Relaxed structures from a DFT study of Mo on Al's site near the interface of amorphous Al2O3 on monolayer MoS2

They can include metastable forms and reference structures, such as a clean host or a free molecule. Learned potentials proposed many of the starting structures, and made any amorphous part.

A periodic cell (Al119H16Mo33O188S64, charge +2, net moment 1 μB), relaxed in HSE06+D3(BJ):
420
Lattice="12.6898 10.9897 0 -12.6898 10.9897 0 0 0 19.6064" pbc="T T T"
S -4.363 4.543 1.545
S 5.142 4.542 1.548
S -5.95 7.29 1.546
S 0.394 7.288 1.546
S -7.53 10.038 1.54
S -4.369 10.036 1.548
S 5.158 10.029 1.549
S -9.123 12.796 1.547
S -5.955 12.789 1.539
S -2.788 12.782 1.539
S 3.572 12.784 1.538
S 6.741 12.785 1.542
S -4.378 15.533 1.533
S -1.194 15.537 1.523
S 1.974 15.532 1.539
S 5.156 15.531 1.533
S -2.798 18.297 1.535
S 0.392 18.29 1.514
S 3.578 18.275 1.527
S 0.362 1.817 1.622
S -1.187 4.545 1.559
S 1.964 4.54 1.582
S -2.786 7.295 1.551
S 3.569 7.277 1.551
S 6.729 7.289 1.551
S -10.698 10.041 1.554
S -1.221 10.029 1.562
S 1.993 10.025 1.569
S 8.319 10.038 1.553
S 11.457 10.047 1.566
S 0.368 12.791 1.595
S 9.908 12.788 1.562
Mo -1.196 17.377 3.05
Mo -2.781 3.638 3.095
Mo 0.384 3.647 3.134
Mo 3.564 3.627 3.099
Mo -4.37 6.372 3.084
Mo -1.195 6.381 3.085
Mo 1.98 6.378 3.095
Mo 5.15 6.366 3.093
Mo -9.111 9.109 3.071
Mo -5.952 9.122 3.086
Mo -2.791 9.124 3.098
Mo 0.377 9.117 3.086
Mo 3.58 9.106 3.089
Mo 6.741 9.121 3.093
Mo 9.898 9.124 3.1
Mo -10.706 11.879 3.087
Mo -7.538 11.871 3.078
Mo -4.374 11.872 3.081
Mo -1.211 11.863 3.09
Mo 1.985 11.877 3.081
Mo 5.151 11.869 3.078
Mo 8.316 11.869 3.09
Mo 11.479 11.864 3.114
Mo -5.957 14.616 3.083
Mo -2.783 14.625 3.066
Mo 0.387 14.636 3.089
Mo 3.567 14.618 3.073
Mo 6.736 14.618 3.08
Mo -4.37 17.36 3.075
Mo 1.979 17.372 3.059
Mo 5.151 17.358 3.077
Mo 0.374 20.109 3.066
S 0.393 1.793 4.647
S -4.373 4.543 4.627
S 5.155 4.535 4.632
S -1.209 4.575 4.633
S 1.988 4.557 4.65
S -5.959 7.287 4.622
S -2.784 7.29 4.623
S 0.39 7.293 4.628
S 3.57 7.283 4.635
S 6.743 7.283 4.627
S -10.719 10.017 4.567
S -7.541 10.039 4.618
S -4.376 10.046 4.631
S -1.2 10.038 4.631
S 1.977 10.029 4.587
S 5.155 10.042 4.626
S 8.318 10.04 4.638
S 11.495 10.025 4.634
S -9.114 12.777 4.617
S -5.958 12.785 4.622
S -2.787 12.801 4.607
S 0.387 12.792 4.618
S 3.571 12.789 4.606
S 6.73 12.788 4.622
S 9.893 12.796 4.63
S -4.364 15.529 4.615
S 5.148 15.528 4.615
S -1.202 15.572 4.582
S 1.984 15.552 4.608
S -2.776 18.27 4.61
S 0.389 18.279 4.597
S 3.562 18.273 4.61
H -10.62 10.599 6.555
H 2.207 10.69 6.578
H -4.235 6.966 6.789
H -4.284 17.886 6.834
H 9.216 12.998 7.104
O -1.32 14.395 7.205
H -9.427 13.288 7.317
O 2.175 13.67 7.342
O 2.298 2.594 7.358
O -1.289 3.517 7.355
O -10.333 10.867 7.438
H -3.392 11.222 7.392
H 3.851 13.148 7.402
O 2.338 10.915 7.511
O -0.993 6.606 7.724
O -4.083 6.932 7.741
O -3.288 12.121 7.724
O 4.782 13.063 7.741
O -2.03 19.992 7.654
O -0.288 0.594 7.832
O -2.103 9.213 7.798
O -7.903 12.991 7.792
O -1.005 17.387 7.814
O -4.123 17.811 7.783
O 0.794 8.889 7.908
O -0.346 11.647 7.88
O 9.564 12.623 7.915
O 0.825 19.862 7.858
Al -1.669 12.828 8.013
O 6.819 15.572 8.006
O 4.059 15.855 8
O 1.209 16.348 8.019
O 3.868 4.744 8.125
Al -0.668 4.897 8.131
O 1.096 5.319 8.079
Al 1.346 12.35 8.132
O -6.028 15.52 8.068
Al 1.4 1.259 8.201
Al -1.299 2.045 8.245
Al -2.396 7.578 8.249
Al -0.635 20.822 8.207
Al 0.811 7.118 8.324
Al -0.609 9.875 8.317
Al 2.469 15.095 8.251
Mo -0.564 15.584 8.301
Al 0.911 18.157 8.332
Al -2.429 18.463 8.275
O 2.813 18.557 8.293
O 2.76 7.557 8.356
O -8.047 9.886 8.429
O 4.601 9.869 8.437
Al -7.417 14.557 8.429
Al 5.421 14.681 8.405
Al 2.21 4.01 8.476
Al -10.063 9.382 8.464
Al 2.53 9.356 8.498
Al -5.45 6.106 8.641
O 5.632 7.097 8.614
O -6.959 7.159 8.594
Al 5.231 11.543 8.674
Al -7.42 11.592 8.715
Al -5.552 17.027 8.666
Al 3.974 6.364 8.781
Al 4.085 17.46 8.764
O 6.851 12.094 9.033
O 0.495 2.691 9.153
O -5.76 12.061 9.187
O 0.283 13.927 9.261
Al 5.525 8.68 9.396
Al -7.057 8.753 9.383
Al 8.58 12.373 9.388
Al -4.013 12.487 9.463
O -2.28 13.333 9.572
O -10.314 12.042 9.662
O 2.075 12.168 9.71
O -1.104 4.827 9.867
O -2.541 7.222 9.944
O -1.769 1.899 10.001
O 0.284 7.283 10.026
O 2.719 14.851 9.981
O -1.133 15.841 10.004
O -2.554 18.21 9.982
O 0.307 18.272 9.996
O -0.629 20.854 9.995
O -0.561 9.889 10.114
O 2.596 3.696 10.164
O -10.447 9.599 10.226
O 2.188 9.7 10.245
O 9.359 11 10.172
O -7.445 14.325 10.217
O 5.323 14.464 10.163
O -5.693 9.332 10.252
O 6.86 9.354 10.264
O -3.262 11.079 10.328
O -5.046 6.186 10.358
O 4.751 11.747 10.361
O -5.085 17.165 10.369
O 3.719 6.087 10.529
O -7.779 11.498 10.519
O 3.75 17.194 10.496
Al 1.572 2.306 10.64
O 8.011 13.52 10.633
Al 1.653 13.636 10.577
Al -0.958 3.302 10.735
O -4.702 13.559 10.732
Al -1.041 13.974 10.748
Al -1.122 6.393 10.793
Al 11.268 11.237 10.82
O 4.653 8.511 10.917
O -7.961 8.576 10.877
Al 3.088 11.246 10.893
Al -6.455 12.893 10.891
Al 6.184 12.935 10.852
Al -1.121 17.562 10.934
Al 0.637 19.834 10.885
Al 0.671 8.772 10.955
Al -1.61 10.959 11.008
Al -9.518 11.126 10.958
Al 3.981 4.368 11.114
Al 8.226 10.092 11.106
Al 4.04 15.493 11.085
Al -4.43 10.084 11.183
O 0.225 0.838 11.386
Al -3.721 7.137 11.367
O -0.507 12.271 11.367
Al -3.772 18.11 11.393
Al 3.448 18.613 11.61
Al 3.468 7.45 11.655
O 0.465 3.184 11.833
Al -5.833 5.607 11.823
Al -7.04 9.938 11.788
Al 5.633 9.862 11.791
O 0.508 14.286 11.8
Al -5.865 16.56 11.828
O -3.466 8.81 11.907
O 9.134 8.822 11.895
O -2.175 3.552 12.045
O 6.987 11.148 11.968
O 2.492 12.687 12.047
O 1.825 7.883 12.14
O -5.617 11.124 12.057
O -10.069 12.612 12.144
Al 8.814 14.084 12.073
O -2.17 14.495 12.066
O 1.775 18.961 12.138
O -0.093 5.655 12.246
O -2.404 6.25 12.151
Al -3.876 14.087 12.152
O -2.46 17.221 12.186
O -0.677 19.267 12.218
O 5.307 4.907 12.3
O -0.57 8.376 12.347
O 3.947 10.451 12.316
O 5.308 15.984 12.312
O -0.104 16.69 12.27
O -8.772 10.309 12.427
O 10.677 10.776 12.488
O 2.896 15.311 12.545
O 2.873 4.312 12.638
O 5.84 13.272 12.6
O -2.063 10.671 12.683
O -6.817 13.224 12.656
O -5.003 15.281 12.745
O 7.685 15.27 12.679
O -4.918 6.771 12.779
O 7.719 6.756 12.79
Al 0.64 12.609 12.812
Al 0.762 1.494 12.918
Al 1.002 4.377 13.095
Al -1.754 4.934 13.129
Al 0.52 7.1 13.148
Al 1.018 15.427 13.098
Al -1.751 15.9 13.112
Al 0.543 18.124 13.147
Al -2.107 20.055 13.057
O -6.47 8.995 13.217
Al -2.071 8.971 13.199
O 6.199 8.957 13.201
O -3.867 12.738 13.247
O 8.812 12.729 13.166
O 4.031 18.137 13.249
O 4.041 7.05 13.326
O 1.323 11.01 13.581
Al 7.057 12.209 13.595
Al -9.491 13.647 13.62
Al 3.172 13.684 13.588
Al 10.317 11.993 13.685
Al -5.615 12.198 13.66
Al -6.622 14.757 13.717
Al 6.049 14.783 13.715
Al 3.085 10.779 13.757
O -11.277 10.984 13.796
Al -2.391 11.983 13.769
Al -9.542 10.789 13.875
Al 3.494 16.551 13.927
Al 3.401 5.516 14.016
O -0.701 1.52 14.06
O 1.464 2.813 14.128
Al -4.589 5.699 14.144
O 1.585 5.827 14.121
O -0.72 12.532 14.072
O 1.442 13.837 14.09
Al -4.602 16.656 14.14
O 1.653 16.837 14.077
Al 4.913 8.318 14.181
Al -7.776 8.358 14.181
O -0.514 4.322 14.308
O -3.072 4.772 14.321
O -0.501 15.334 14.313
O -3.064 15.736 14.326
O 4.324 3.833 14.494
O 9.48 8.562 14.485
O 4.279 14.858 14.489
O -0.552 7.113 14.648
O -3.237 8.53 14.558
O 3.682 12.224 14.557
O -8.952 12.243 14.664
O -0.486 18.119 14.651
Al -5.213 9.111 14.795
Al 7.484 9.097 14.752
O 3.63 9.45 14.81
O -5.732 10.868 14.84
O 6.961 10.858 14.763
O -5.82 13.567 14.85
O 6.852 13.559 14.793
O -6.164 16.196 14.836
O 6.545 16.204 14.793
O -0.983 20.685 14.839
O -9.035 9.459 14.933
O -1.009 9.692 14.89
Al 0.252 10.9 14.99
Al -12.441 10.9 15.089
O 9.775 11.379 15.188
O -2.908 11.384 15.281
Al -0.127 2.795 15.377
Al -0.12 13.781 15.372
O -6.662 8.216 15.517
O 6.023 8.218 15.51
Al 0.025 5.61 15.677
Al 0.025 16.601 15.682
O 3.765 16.959 15.674
O -4.261 17.504 15.748
O 3.643 5.818 15.805
O -4.27 6.49 15.789
Al -2.635 18.115 15.799
Al -2.646 7.112 15.863
Al -2.828 4.32 16.046
Al -0.15 8.329 15.969
O 1.167 9.573 16.023
Al 10.038 9.773 16.007
Al -2.795 15.306 16.048
Al -0.139 19.313 15.979
Al -2.661 9.772 16.093
O 0.473 1.25 16.242
O -1.922 2.793 16.209
O 0.517 12.216 16.181
O -1.893 13.78 16.246
O 1.135 20.564 16.172
Al 4.418 4.292 16.264
Al 4.08 12.351 16.297
O -1.717 5.652 16.399
Al 2.878 9.469 16.406
O 8.252 9.58 16.399
Al -8.612 12.389 16.415
Al 4.27 15.364 16.378
O -1.706 16.662 16.376
O 0.653 4.079 16.473
Al -9.822 9.507 16.506
O -4.442 9.584 16.465
O 0.637 15.061 16.486
Al -5.666 5.438 16.596
O 0.958 6.963 16.621
Al 7.065 10.965 16.611
Al -5.674 13.698 16.613
Al 6.971 13.692 16.559
Al -5.62 16.448 16.62
O 0.987 17.909 16.642
Al -5.625 10.973 16.68
Al -2.839 12.359 16.736
Al 9.825 12.354 16.653
O 3.299 13.865 16.709
O 3.346 2.972 16.814
O -4.406 4.068 16.777
O -1.774 8.321 16.796
O 5.718 12.235 16.814
O -4.36 15.082 16.802
O -1.778 19.316 16.752
O -6.961 12.26 16.9
O 5.834 15.016 17.008
Al 2.704 17.585 16.964
Al 2.634 6.576 17.089
O 3.019 11.113 17.108
O 8.136 12.384 17.107
O -6.792 15.028 17.076
Al -7.13 8.035 17.198
Al 5.568 8.043 17.196
O -9.707 11.164 17.195
O -4.534 12.393 17.18
O -9.064 8.123 17.316
O 3.635 8.109 17.252
O 10.565 10.958 17.443
O -2.122 10.956 17.537
Al 1.97 14.681 17.531
Al 1.961 3.792 17.599
Al 1.386 11.707 17.601
O -6.433 6.582 17.679
O 6.298 6.61 17.684
O -6.736 9.734 17.72
O 5.969 9.744 17.692
Al -11.35 11.764 17.673
O 2.932 16.087 17.843
H 11.329 10.828 18.032
H -1.325 10.804 18.076
O 2.626 5.252 18.181
H -7.211 10.148 18.444
H 5.458 10.193 18.368
O 1.513 2.342 18.549
O 1.533 13.268 18.52
O 0.374 10.704 18.555
O -12.386 10.807 18.649
H 0.673 10.121 19.25
H 0.579 21.066 19.196
H 0.984 13.265 19.323
H 0.98 2.355 19.361

A periodic cell (Al119H16Mo33O188S64, charge +1, net moment 2 μB), relaxed in HSE06+D3(BJ):
420
Lattice="12.6898 10.9897 0 -12.6898 10.9897 0 0 0 19.6064" pbc="T T T"
S -1.14 15.507 1.547
S 3.627 18.245 1.545
S 0.447 18.259 1.531
S 0.416 1.788 1.632
S -4.315 4.515 1.559
S -1.136 4.516 1.568
S 2.018 4.511 1.592
S 5.197 4.513 1.564
S 3.622 7.249 1.561
S -5.901 7.261 1.562
S -2.737 7.268 1.562
S 0.445 7.26 1.554
S 6.783 7.259 1.566
S -10.645 10.01 1.565
S -7.481 10.01 1.556
S -4.319 10.01 1.563
S -1.172 10.006 1.576
S 2.042 9.999 1.575
S 5.209 10.003 1.561
S 8.37 10.01 1.564
S 11.511 10.016 1.577
S -9.071 12.767 1.561
S -5.903 12.762 1.557
S -2.735 12.758 1.56
S 0.42 12.769 1.612
S 3.621 12.759 1.552
S 6.789 12.758 1.557
S 9.958 12.76 1.572
S -4.321 15.504 1.555
S 2.023 15.501 1.568
S 5.202 15.503 1.552
S -2.745 18.267 1.551
Mo -2.73 3.609 3.104
Mo 0.436 3.619 3.143
Mo 3.615 3.599 3.111
Mo -4.319 6.344 3.098
Mo 5.201 6.338 3.107
Mo -1.144 6.353 3.093
Mo 2.031 6.35 3.104
Mo -9.061 9.081 3.088
Mo -5.901 9.095 3.101
Mo -2.74 9.096 3.111
Mo 0.427 9.088 3.094
Mo 3.63 9.079 3.098
Mo 6.791 9.094 3.104
Mo 9.949 9.097 3.112
Mo -10.655 11.85 3.099
Mo -7.488 11.844 3.094
Mo -4.322 11.844 3.098
Mo -1.159 11.837 3.108
Mo 2.035 11.848 3.093
Mo 5.201 11.841 3.093
Mo 8.366 11.841 3.101
Mo 11.531 11.836 3.122
Mo -5.904 14.589 3.102
Mo -2.728 14.598 3.092
Mo 0.439 14.609 3.116
Mo 3.617 14.589 3.095
Mo 6.785 14.589 3.097
Mo -4.316 17.332 3.093
Mo 2.032 17.343 3.08
Mo 5.201 17.329 3.095
Mo -1.142 17.35 3.068
Mo 0.427 20.081 3.079
S -4.32 4.514 4.64
S -1.157 4.548 4.64
S 5.204 4.508 4.647
S -5.906 7.259 4.636
S -2.731 7.261 4.635
S 0.441 7.265 4.636
S 3.619 7.257 4.645
S 6.793 7.258 4.64
S -10.668 9.99 4.584
S -7.49 10.011 4.634
S -4.324 10.017 4.646
S -1.148 10.006 4.644
S 2.026 9.998 4.597
S 5.204 10.012 4.637
S 11.547 9.999 4.644
S -9.066 12.75 4.631
S -5.906 12.757 4.64
S -2.737 12.769 4.627
S 0.441 12.76 4.638
S 3.62 12.754 4.622
S 6.781 12.759 4.637
S 9.946 12.767 4.639
S -4.312 15.503 4.637
S 2.037 15.524 4.633
S 5.2 15.5 4.634
S -1.149 15.551 4.609
S -2.723 18.246 4.626
S 3.614 18.246 4.629
S 0.442 18.255 4.614
S 0.442 1.764 4.656
S 2.038 4.531 4.66
S 8.368 10.014 4.65
H -10.64 10.623 6.576
H 2.047 10.713 6.6
H -4.268 6.949 6.786
H -4.319 17.938 6.793
H 9.158 13.044 7.102
O -1.384 14.275 7.124
H -9.441 13.301 7.335
H 3.214 13.292 7.333
O 2.283 2.611 7.371
O -1.292 3.527 7.35
O 2.254 13.644 7.371
O -10.36 10.888 7.462
O 2.236 10.954 7.516
H -3.401 11.126 7.461
O -1.007 6.603 7.72
O -4.108 6.909 7.736
O -3.34 12.055 7.718
O -0.962 17.501 7.732
O -4.137 17.846 7.736
O -2.075 20.058 7.651
O -0.31 0.625 7.839
O -2.143 9.192 7.78
O -7.92 13.014 7.801
O 4.727 13.091 7.754
O 0.773 8.886 7.895
O -0.4 11.594 7.867
O 9.522 12.651 7.897
O 1.23 16.377 7.944
O 0.792 19.889 7.868
Al -1.718 12.791 7.965
O -6.051 15.56 8.04
O 6.768 15.565 8.008
O 4.03 15.877 8.008
O 3.859 4.772 8.124
Al -0.669 4.902 8.135
O 1.092 5.333 8.076
Al 1.376 1.285 8.222
Al -1.351 2.053 8.226
Al -2.422 7.558 8.238
Al 1.235 12.359 8.218
Mo -0.572 15.583 8.161
Al -2.414 18.484 8.207
Al -0.665 20.851 8.216
Al 0.809 7.128 8.323
Al -0.645 9.847 8.304
Al 2.444 15.156 8.297
Al 0.813 18.156 8.288
O 2.788 18.584 8.296
O 2.749 7.581 8.352
O -8.061 9.905 8.439
O 4.535 9.92 8.418
Al -7.425 14.585 8.424
Al 5.37 14.627 8.372
Al 2.209 4.032 8.484
Al -10.125 9.383 8.479
Al 2.521 9.393 8.488
Al -5.49 6.093 8.634
O 5.618 7.144 8.588
O -6.981 7.174 8.6
Al 5.171 11.638 8.641
Al -5.563 17.069 8.628
Al -7.446 11.606 8.721
Al 3.971 6.397 8.774
Al 4.055 17.48 8.757
O 6.835 12.091 9.083
O 0.494 2.729 9.182
O -5.787 12.068 9.193
O 0.352 13.827 9.151
Al 5.493 8.739 9.359
Al -7.093 8.761 9.394
Al 8.56 12.395 9.386
Al -4.028 12.464 9.453
O -2.272 13.252 9.568
O -10.327 12.065 9.676
O 2.125 12.163 9.714
O -1.105 4.835 9.867
O -2.548 7.228 9.938
O -2.562 18.172 9.909
O -1.787 1.921 9.979
O 0.275 7.29 10.023
O 2.696 14.876 10.006
O -1.146 15.753 9.956
O 0.27 18.264 9.991
O -0.651 20.876 10.001
O -0.593 9.885 10.101
O 2.61 3.723 10.169
O 6.845 9.374 10.229
O -10.489 9.621 10.243
O 2.162 9.707 10.245
O 9.357 11.025 10.155
O -7.438 14.359 10.213
O 5.297 14.457 10.164
O -5.045 6.198 10.343
O -5.735 9.342 10.282
O -3.295 11.055 10.319
O -5.098 17.18 10.333
O 4.776 11.688 10.396
O 3.724 6.121 10.526
O -7.801 11.517 10.528
O 3.747 17.203 10.498
Al 1.656 13.625 10.563
O 8.022 13.558 10.624
Al 1.588 2.34 10.655
Al -0.931 3.298 10.716
O -4.704 13.56 10.713
Al -1.042 13.995 10.685
Al -1.129 6.399 10.787
Al 11.247 11.263 10.815
Al 6.191 12.94 10.822
Al -1.147 17.4 10.794
O -7.997 8.585 10.894
O 4.629 8.56 10.888
Al 0.653 8.787 10.946
Al 3.098 11.232 10.902
Al -6.463 12.912 10.881
Al 0.594 19.82 10.891
Al -1.625 10.997 10.971
Al -9.539 11.128 10.962
Al 3.99 4.405 11.114
Al 8.214 10.102 11.061
Al 4.046 15.505 11.08
Al -4.453 10.084 11.196
O -0.481 12.275 11.339
Al -3.76 18.109 11.324
O 0.189 0.887 11.393
Al -3.722 7.144 11.358
Al 3.462 7.494 11.642
Al 3.428 18.595 11.623
O 0.481 3.218 11.842
Al -5.825 5.617 11.802
O 9.142 8.823 11.814
Al 5.623 9.92 11.75
Al -7.055 9.954 11.782
O 0.509 14.296 11.762
Al -5.861 16.583 11.802
O -3.478 8.815 11.91
O -2.152 3.555 12.04
O 7.016 11.162 11.959
O 2.508 12.71 12.049
O -2.167 14.474 12.047
O -2.411 6.25 12.141
O 1.812 7.901 12.135
O -5.631 11.138 12.066
Al -3.878 14.095 12.128
Al 8.832 14.102 12.061
O -2.46 17.202 12.113
O 1.757 18.929 12.13
O -10.076 12.632 12.154
O -0.127 16.701 12.242
O 5.311 4.944 12.298
O -0.096 5.676 12.25
O -0.581 8.393 12.344
O 3.926 10.452 12.345
O 5.329 15.988 12.287
O -0.656 19.371 12.274
O -8.782 10.327 12.438
O 10.648 10.809 12.484
O 2.878 4.344 12.639
O -6.823 13.251 12.647
O 5.863 13.279 12.581
O 2.876 15.369 12.562
O 7.738 6.778 12.749
O -2.072 10.701 12.656
O -5 15.299 12.717
O 7.703 15.291 12.679
O -4.924 6.782 12.771
Al 0.627 12.625 12.793
Al 0.756 1.52 12.923
Al -2.152 20.08 12.989
Al 1.009 4.405 13.1
Al -1.745 4.942 13.119
Al 0.512 7.125 13.144
Al 0.988 15.446 13.066
Al -1.759 15.897 13.074
Al 0.464 18.158 13.123
O -6.48 9.007 13.213
Al -2.078 9.003 13.181
O 6.196 8.998 13.164
O -3.88 12.757 13.24
O 8.821 12.763 13.17
O 4.035 7.095 13.317
O 4.003 18.132 13.296
O 1.319 11.035 13.578
Al 7.072 12.227 13.575
Al -9.487 13.676 13.621
Al 3.152 13.699 13.56
Al -2.397 12.007 13.75
Al 10.32 12.019 13.692
Al -5.625 12.219 13.651
Al -6.614 14.787 13.703
Al 6.073 14.794 13.662
Al 3.076 10.815 13.778
O -11.281 11.011 13.807
Al -9.548 10.819 13.882
Al 3.407 5.555 14.009
Al 3.395 16.58 13.968
O -0.697 1.544 14.075
O 1.471 2.842 14.136
Al -4.592 5.705 14.132
O 1.585 5.856 14.125
O -0.723 12.543 14.059
O 1.43 13.858 14.066
Al -4.588 16.69 14.106
O 1.571 16.86 14.1
Al -7.791 8.388 14.176
Al 4.913 8.376 14.153
O -0.508 4.345 14.314
O -3.062 4.792 14.317
O -0.518 15.337 14.281
O -3.06 15.757 14.299
O 9.47 8.63 14.435
O 4.304 14.857 14.431
O 4.333 3.864 14.489
O -3.236 8.557 14.549
O -0.558 7.136 14.65
O 3.653 12.27 14.584
O -0.581 18.139 14.646
Al 7.497 9.128 14.728
O 6.959 10.886 14.749
O -8.949 12.271 14.668
Al -5.229 9.128 14.79
O 3.634 9.493 14.829
O -5.749 10.887 14.836
O -5.825 13.591 14.84
O 6.858 13.585 14.779
O -6.144 16.227 14.815
O 6.534 16.214 14.798
O -9.04 9.486 14.937
O -1.008 9.715 14.878
O -0.978 20.734 14.908
Al 0.243 10.931 14.981
Al -12.434 10.938 15.112
O 9.774 11.412 15.195
O -2.913 11.399 15.262
Al -0.112 2.823 15.384
Al -0.113 13.809 15.354
O -6.679 8.225 15.512
O 6.027 8.25 15.479
Al 0.044 16.623 15.643
Al 0.037 5.637 15.675
O -4.222 17.54 15.702
Al -2.568 18.11 15.737
O 3.651 5.849 15.801
O -4.262 6.514 15.768
Al -2.629 7.13 15.832
O 3.646 16.846 15.766
Al -2.801 4.338 16.037
Al -0.148 8.359 15.964
O 1.164 9.607 16.028
Al 10.039 9.789 15.997
Al -2.783 15.324 16.023
Al -0.154 19.354 15.977
Al -2.668 9.788 16.074
O -1.905 2.811 16.221
O 0.512 12.244 16.172
O -1.891 13.793 16.225
Al 4.406 15.303 16.202
O 1.138 20.605 16.21
O 0.494 1.29 16.257
Al 4.429 4.322 16.255
Al 4.063 12.404 16.325
O -1.706 5.675 16.397
Al 2.876 9.51 16.42
O 8.249 9.608 16.385
Al -8.606 12.415 16.418
O 0.667 15.084 16.44
O -1.684 16.654 16.369
O 0.664 4.109 16.477
Al -9.819 9.517 16.513
O -4.452 9.605 16.454
Al 7.003 13.711 16.544
Al -5.628 5.467 16.599
O 0.963 6.995 16.616
Al 7.063 10.989 16.593
Al -5.666 13.731 16.6
Al -5.594 16.485 16.589
O 0.965 17.969 16.592
Al -5.628 10.999 16.671
Al -2.837 12.377 16.714
Al 9.834 12.374 16.661
O 3.34 13.974 16.748
O -1.8 19.324 16.747
O 3.36 3.003 16.814
O -4.377 4.091 16.767
O -1.777 8.342 16.783
O 5.714 12.271 16.8
O -4.349 15.11 16.778
O -6.955 12.291 16.902
O 5.881 15.035 17.018
Al 2.64 6.607 17.084
O 3.005 11.163 17.123
O 8.139 12.404 17.106
O -6.777 15.066 17.06
Al 2.639 17.581 17.07
Al -7.137 8.048 17.198
Al 5.577 8.073 17.165
O -9.689 11.181 17.202
O -4.53 12.419 17.164
O -9.065 8.119 17.308
O 3.639 8.143 17.252
O -2.125 10.973 17.518
O 10.559 10.979 17.46
Al 1.973 3.819 17.602
Al 1.364 11.755 17.605
Al 1.97 14.783 17.564
O -6.408 6.608 17.673
O 6.322 6.647 17.652
O -6.749 9.754 17.707
O 5.965 9.774 17.671
Al -11.333 11.779 17.681
H 11.328 10.86 18.042
H -1.336 10.822 18.067
O 2.636 16.241 18.144
O 2.631 5.285 18.179
H -7.222 10.169 18.432
H 5.459 10.216 18.355
O 1.528 13.318 18.5
O 1.534 2.365 18.552
O 0.368 10.744 18.565
O -12.362 10.853 18.697
H 0.564 21.014 19.106
H 0.676 10.166 19.26
H 1.021 13.317 19.329
H 1.021 2.372 19.377
